Computed values

Crystal	System	Method	Remark	Segregation energy relative to a substitutional site in bulk Mo (negative = favorable segregation) [eV]
Zr solute at the Σ13 (431)/[-111] symmetrical tilt grain boundary of bcc Mo	solute on the Mo site 1.7 Å away from the interface plane, boundary area of 1.01 nm² per solute atom	r²SCAN	this method missed its lab check	-0.05